Simulation summary

MnNi<sub>3</sub>Se<sub>6</sub> (R-3) was studied in MACE-MPA-0 (machine-learned potential), where its formation energy from the elements equals -0.3 eV atom⁻¹.
LaNiSiN (P4/nmm) was studied in optB86b-vdW (remark: doubtful: it includes the strain energy of another functional's geometry), where its formation energy from the elements equals -1.2 eV atom⁻¹.